DFT results

NbMoS2Se2 [P3m1], Cl substituting for Se (next to 3 Mo), 1 in 8 by PET-OMat-S (machine-learned potential) (remark: doubtful: it includes the strain energy of another functional's geometry) → substitutional energy 0.31 eV
TiNbAlC [P-6m2], Cd dopant on an Al site (next to 6 Al and 6 Nb), site fraction 1/8 by PET-OMAD-S (machine-learned potential) → substitutional energy 1.11 eV
cubic boron monoarsenide [F-43m], Se dopant on an As site, site fraction 1/16 by PET-OMat-S+D3(BJ) (machine-learned potential) → substitutional energy 1.04 eV
wolfram (W) [Im-3m], substitutional Ni atom, site fraction 1/32 by DFT (r2SCAN) (remark: doubtful) → substitutional energy 1.30 eV
Sn2Si [Imma], As dopant on a Sn site (next to 4 Sn), site fraction 1/20 by DFT-PBE (remark: doubtful: it relaxed to a cell whose proportions differ from the given one's by over 8%) → substitutional energy -0.05 eV
Nb2W2MoS10, Sb dopant on a S site (site 4 of 5) in a sheet, site fraction 1/20 by DFT (r2SCAN) → substitutional energy 2.58 eV
alpha-GeTe [R3m], In substituting for Ge, under -1.5% of biaxial strain in the (0001) plane, 1 in 16 by DFT-PBE (remark: doubtful: it relaxed to a cell whose proportions differ from the given one's by over 8%) → substitutional energy -0.33 eV
CuTaS3 [Pnma], W dopant on a Ta site, site fraction 1/8 by DFT (r2SCAN) → substitutional energy 2.17 eV
magnesium monoxide (MgO) [Fm-3m], N dopant on an O site, site fraction 1/27 by DFT-PBE → substitutional energy 6.00 eV
CuAu-ordered GaSb0.5As0.5 [P-4m2], Al dopant on a Ga site, site fraction 1/16 by PBE+D3 (remark: doubtful: it includes the strain energy of another functional's geometry) → substitutional energy -0.11 eV
Ti2Cu [I4/mmm], Mo substituting for Ti, 1 in 18 by DFT (r2SCAN) → substitutional energy 0.92 eV
CoNiSi4 [R-3m], Ge dopant on a Si site (4-fold site), site fraction 1/16 by DFT-PBEsol → substitutional energy 0.63 eV
CrFeO3 [R-3], Cd dopant on a Fe site, site fraction 1/8 by DFT (r2SCAN) (remark: doubtful) → substitutional energy 1.95 eV
hydrophilite (calcium dichloride), Br dopant on a Cl site, site fraction 1/16 by DFT-PBEsol → substitutional energy 0.44 eV
RbMo3Te3 [P63/m], La dopant on a Rb site, site fraction 1/4 by DFT-PBEsol (remark: doubtful) → substitutional energy 0.11 eV
AuLaO2 [P63/mmc], Pb dopant on a La site, site fraction 1/8 by PET-OMat-S+D3(BJ) (machine-learned potential) → substitutional energy 6.73 eV
ordered In0.75Al0.25P [P-42m], Pb dopant on an Al site, 1-in-4 doping, with -2.4% equibiaxial strain parallel to (001) by DFT (LDA) (remark: doubtful: it includes the strain energy of another functional's geometry) → substitutional energy 2.55 eV
ordered GaTe0.25Se0.75 [P3m1], Br dopant on a Se site (site 1 of 3), 1-in-12 doping, with +2.4% equibiaxial strain parallel to (0001) by r2SCAN+rVV10 (remark: doubtful: it includes the strain energy of another functional's geometry) → substitutional energy 0.78 eV
ordered Ta0.75Nb0.25C [P-6m2], O dopant on a C site (next to 5 Ta), site fraction 1/16 by MACE-MPA-0 (machine-learned potential) → substitutional energy -2.09 eV
Ta2O5 [Cmmm], Zr substituting for Ta, 1 in 8 by DFT-PBE → substitutional energy 0.67 eV
RuBr3 [P63/mcm], S substituting for Br, 1 in 18 by PBE+D3(BJ) → substitutional energy 0.42 eV
ordered In0.5Ga0.5Se0.5Te0.5 [P1], Sb dopant on a Te site (site 1 of 2), site fraction 1/8 by PBE+D3(BJ) → substitutional energy 1.14 eV
PbZnS2 [R3m], Br substituting for S (3-fold site), 1 in 14 by SevenNet-l3i5 (machine-learned potential) (remark: doubtful: it includes the strain energy of another functional's geometry) → substitutional energy -0.34 eV
ordered GaAs0.8Sb0.2 [Cm], Ge dopant on an As site (site 2 of 4), site fraction 1/12 by PET-MAD-S 1.6 (machine-learned potential) → substitutional energy 1.00 eV
Si4CGe3 [Amm2], Sb dopant on a Ge site (site 2 of 2), site fraction 1/12 by DFT-PBEsol → substitutional energy 0.70 eV
HfTiN [Cmmm], Pb dopant on a Ti site, site fraction 1/8 by SevenNet-l3i5 (machine-learned potential) → substitutional energy 3.19 eV
ordered Mg0.6Zn0.4O [R-3m], In dopant on a Mg site (site 2 of 2), site fraction 1/12 by DFT (r2SCAN) (remark: doubtful: it includes the strain energy of another functional's geometry) → substitutional energy 5.34 eV
HfSSe [P3m1], Sb dopant on a S site (site 3 of 3), site fraction 1/12 by PET-OMat-S+D3(BJ) (machine-learned potential) → substitutional energy 3.32 eV
TiWAl6 [P4/mmm], Fe dopant on a W site, site fraction 1/4 by DFT (r2SCAN) → substitutional energy -0.12 eV
cotunnite-type barium dihydride, La dopant on a Ba site, site fraction 1/8 by DFT (r2SCAN) → substitutional energy 0.65 eV
ordered GeS0.25Se0.75, I dopant on a S site in a sheet, site fraction 1/4 by MS2 (remark: doubtful: it includes the strain energy of another functional's geometry) → substitutional energy 1.01 eV
Al3GaAs4 [P-43m], Zn substituting for Ga, 1 in 4 by DFT-PBEsol → substitutional energy 0.84 eV